HSE06 ΔSCF on r²SCAN+rVV10 geometries run on hydroxylated α-Al2O3(0001), with 15.3 bridging OH per nm², B atom (bonded to 3 H, and to O of the surface) of intact adsorbed BH3, coverage 0.73 per nm² (remark: not checked against measurements) finished: B 1s chemical shift referenced to the boron atom bonded to 3 H in the free BH₃ molecule = -4.60 eV
r²SCAN ΔSCF run on wurtzite aluminum nitride (P6₃mc), O-on-N substitution complexed with a B-on-Al substitution, charge -1, atom: B with 3 N at 1.66 to 1.69 Å and 2 Al at 2.19 to 2.20 Å, part of the defect (remark: such values missed their lab check, which had only other elements) finished: B 1s XPS chemical shift vs. B on the Al site (q = 0) = -3.17 eV, initial-state term of ΔE_B(B 1s) (reference: B on the Al site, defect charge 0) = -2.74 eV, final-state screening term in ΔE_B(B 1s) relative to B_Al(q = 0) = -0.43 eV
PBEsol ΔSCF on r²SCAN geometries run on h-boron nitride, H at an interstitial site complexed with H at an interstitial site, at the measured lattice, charge 0, atom: B with 3 N at 1.45 Å, 2.3 Å from the defect (remark: such values missed their lab check, which had only other elements) finished: B 1s core-level shift relative to the perfect crystal = 0.03 eV
HSE06 ΔSCF on r²SCAN geometries run on alpha-quartz SiO2 (P3221), interstitial B, charge +3, atom: B with 4 O at 1.50 to 1.51 Å, part of the defect (remark: such values missed their lab check, which had only other elements) finished: B 1s XPS chemical shift vs. B on the Si site (q = -1) = 7.21 eV
HSE06 ΔSCF on r²SCAN geometries run on diamond (carbon), B at an interstitial site, charge +1, atom: B with 3 C at 1.32 to 1.46 Å, part of the defect (remark: such values missed their lab check, which had only other elements) finished: B 1s XPS chemical shift vs. B on the C site (q = -1) = 3.97 eV
PBEsol ΔSCF on r²SCAN+rVV10 geometries run on bare NiSi(010), in the setting Pnma, whose b is the shortest axis, B atom (bonded to 4 H and B, and to 2 Ni of the surface) of intact adsorbed B2H6, coverage 0.89 per nm² (remark: not checked against measurements; the thin slab distorts; the surface is metastable, as it has a lower form; at best metastable, as a reacted form is lower; a bond of the surface opens) finished: B 1s binding energy shift with respect to B bound to 4 H and another B in gaseous B₂H₆ (adsorbate-free surface's work function added) = -1.69 eV
r²SCAN ΔSCF run on α-gallium(III) nitride, F-on-N substitution complexed with a B-on-Ga substitution, charge 0, atom: B with 1 F at 1.44 Å and 3 N at 1.61 Å, part of the defect (remark: such values missed their lab check, which had only other elements) finished: B 1s XPS chemical shift vs. B on the Ga site (q = 0) = 0.37 eV, initial-state term of ΔE_B(B 1s) (reference: B on the Ga site, defect charge 0) = 0.02 eV, final-state screening term in ΔE_B(B 1s) relative to B_Ga(q = 0) = 0.35 eV
r²SCAN ΔSCF run on diamond cubic Si (Fd-3m), B on Si's site next to Ge on Si's site, charge -1, atom: B with 3 Si at 2.07 Å and 1 Ge at 2.15 Å, part of the defect (remark: such values missed their lab check, which had only other elements; one k-point can split like atoms by about 0.3 eV) finished: B 1s XPS chemical shift vs. B on the Si site (q = -1) = 0.08 eV, initial-state term of ΔE_B(B 1s) (reference: B on the Si site, defect charge -1) = 0.12 eV, final-state screening term in ΔE_B(B 1s) relative to B_Si(q = -1) = -0.04 eV